DFT results

crystal	space group	system	method	remark	result
amorphous InGaZnO_x (In/Ga/Zn molar ratio 4/2/3)	-	Ga atom (with a share of the trapped electrons; neighbours O at 1.86, 1.87 and 1.90 Å; nearest metal In at 2.66 Å; 3.66 Å from the defect) at an O vacancy holding one H (charge -1; as H on metal; the missing O was bonded to 2 In and 1 Ga; nearest metals Ga at 1.7 Å, In at 2.1 Å, Zn at 2.7 Å, In at 3.4 Å and Zn at 3.5 Å)	r2SCAN ΔSCF	not checked against measurements; a learned potential made the glass; it may ionize in a larger cell; metals trap two of the electrons, and in HSE06 such forms are almost never as stable as charge +1; includes a lasting rearrangement of the glass; without the cell's charged background, about 0.2 eV higher per unit of positive charge	core-level Ga 2p binding-energy shift (relative to its element's mean in the defect-free film) -0.62 eV
amorphous In-Ga-Zn oxide (In:Ga:Zn = 2:3:1)	-	Ga atom (neighbours O at 1.80, 1.85, 1.89 and 1.89 Å; nearest metal Ga at 2.91 Å; 2.92 Å from the defect) at interstitial H (charge +1; as a hydroxyl; nearest metals Ga at 2.6 Å, Zn at 2.6 Å, Ga at 2.6 Å, Ga at 2.9 Å and Ga at 3.3 Å)	r2SCAN ΔSCF	not checked against measurements; a learned potential made the glass; without the cell's charged background, about 0.2 eV higher per unit of positive charge	core-level Ga 2p binding-energy shift (relative to its element's mean in the defect-free film) 0.52 eV
β-Ga2O3	C2/m	interstitial Ga, charge +1, atom: Ga with 4 O at 1.95 to 2.04 Å and 1 Ga at 2.26 Å, part of the defect	PBEsol ΔSCF on r2SCAN geometries	such values missed their lab check, which had only other elements	core-level Ga 2p binding-energy shift (relative to the mean over Ga's sites in the perfect crystal) -0.19 eV
amorphous InGaZnO_x (In/Ga/Zn molar ratio 2/1/1)	-	Ga atom (with a share of the trapped electrons; neighbours O at 1.87, 1.90 and 1.98 Å; nearest metal In at 2.75 Å; 1.54 Å from the defect) at an O vacancy (charge 0; the missing O was bonded to 1 In, 1 Ga and 1 Zn; nearest metals Ga at 1.5 Å, In at 1.7 Å, Zn at 2.0 Å, Ga at 3.1 Å and Zn at 3.5 Å)	r2SCAN ΔSCF	not checked against measurements; a learned potential made the glass	core-level Ga 2p binding-energy shift (relative to its element's mean in the defect-free film) 0.07 eV
amorphous HfO2 on amorphous InGaZnO4	-	Ga atom (bonded to 4 O at 1.83 to 1.85 Å; 5.9 Å into the amorphous InGaZnO4 from the interface) in a stack	r2SCAN ΔSCF on HSE06 geometries	atoms' shifts narrowly missed their lab check; one small model of the interface	core-level Ga 2p binding-energy shift (relative to the mean line inside the amorphous InGaZnO4) -0.14 eV
low-density amorphous InGaZnO4 (5.24 g/cm³)	-	Ga atom (neighbours O at 1.81, 1.83, 1.87 and 1.87 Å; nearest metal Ga at 3.04 Å), defect-free, quenched sample 5	HSE06 ΔSCF on r2SCAN geometries	not checked against measurements; a learned potential made the glass	core-level Ga 2p binding-energy shift (relative to its element's mean in the defect-free film) 0.19 eV
amorphous InGaZnO_x (In/Ga/Zn molar ratio 1/3/2)	-	Ga atom (neighbours O at 1.79, 1.84, 1.86 and 1.87 Å; nearest metal Ga at 2.90 Å), defect-free, quenched sample 2	LAK ΔSCF on r2SCAN geometries	not checked against measurements; a learned potential made the glass	core-level Ga 2p binding-energy shift (relative to its element's mean in the defect-free film) 0.33 eV
β-phase Ga2O3(-201) with an amorphous SiO2 overlayer	-	Ga atom (bonded to 6 O at 1.94 to 2.06 Å; 7.0 Å into the β-Ga2O3 from the interface) in a stack	r2SCAN ΔSCF on HSE06 geometries	atoms' shifts narrowly missed their lab check; one small model of the interface	core-level Ga 2p binding-energy shift (relative to the mean line inside the β-Ga2O3) -0.02 eV
amorphous Ga-Zn mixed oxide with a molar Ga-to-Zn ratio of 5:1	-	metal with a share of the trapped electrons at an O vacancy (charge 0)	r2SCAN ΔSCF	not checked against measurements; a learned potential made the glass	core-level Ga 2p binding-energy shift (relative to its element's mean in the defect-free film, mean over 14 sites where that is Ga) -0.28 eV; core-level Ga 2p binding-energy shift (relative to its element's mean in the defect-free film, lowest of 14 sites where that is Ga) -0.66 eV; core-level Ga 2p binding-energy shift (relative to its element's mean in the defect-free film, highest of 14 sites where that is Ga) 0.30 eV; scatter (1σ) of the core-level Ga 2p binding-energy shift (over 14 sites where that is Ga) 0.28 eV; core-level Ga 2p binding-energy shift (relative to its element's mean in the defect-free film, mean over the 11 sites where it's bonded to 3 O) -0.35 eV; core-level Ga 2p binding-energy shift (relative to its element's mean in the defect-free film, mean over the 3 sites where it's bonded to 4 O) -0.03 eV
amorphous In-Ga mixed oxide with a molar In-to-Ga ratio of 1:1	-	random atom, defect-free	r2SCAN ΔSCF	not checked against measurements; a learned potential made the glass	core-level Ga 2p binding-energy shift (relative to its element's mean in the defect-free film, mean over 8 sites) 0.05 eV; core-level Ga 2p binding-energy shift (relative to its element's mean in the defect-free film, lowest of 8 sites) -0.33 eV; core-level Ga 2p binding-energy shift (relative to its element's mean in the defect-free film, highest of 8 sites) 0.30 eV; scatter (1σ) of the core-level Ga 2p binding-energy shift (over 8 sites) 0.22 eV; core-level Ga 2p binding-energy shift (relative to its element's mean in the defect-free film, mean over the 5 sites where it's bonded to 4 O) 0.18 eV; core-level Ga 2p binding-energy shift (relative to its element's mean in the defect-free film, mean over the 3 sites where it's bonded to 5 O) -0.17 eV
amorphous InGaZnO_x (In/Ga/Zn molar ratio 3/1/1)	-	Ga atom (neighbours O at 1.80, 1.84, 1.88 and 1.88 Å; nearest metal Zn at 2.83 Å; 2.07 Å from the defect) at an O vacancy (charge +2; the missing O was bonded to 3 In and 1 Ga; nearest metals Ga at 2.1 Å, In at 2.5 Å, In at 2.5 Å, In at 2.7 Å and In at 3.3 Å)	LAK ΔSCF on r2SCAN geometries	not checked against measurements; a learned potential made the glass; without the cell's charged background, about 0.2 eV higher per unit of positive charge	core-level Ga 2p binding-energy shift (relative to its element's mean in the defect-free film) 0.32 eV
amorphous InGaZnO_x (In/Ga/Zn molar ratio 1/3/6)	-	nearest metal to an H on metal at an O vacancy holding two H (charge +2)	HSE06 ΔSCF on r2SCAN geometries	not checked against measurements; a learned potential made the glass; without the cell's charged background, about 0.2 eV higher per unit of positive charge; some sites aren't minima in HSE06; some sites include a lasting rearrangement of the glass	core-level Ga 2p binding-energy shift (relative to its element's mean in the defect-free film, mean over 4 sites where that is Ga) 0.43 eV; core-level Ga 2p binding-energy shift (relative to its element's mean in the defect-free film, lowest of 4 sites where that is Ga) 0.10 eV; core-level Ga 2p binding-energy shift (relative to its element's mean in the defect-free film, highest of 4 sites where that is Ga) 0.73 eV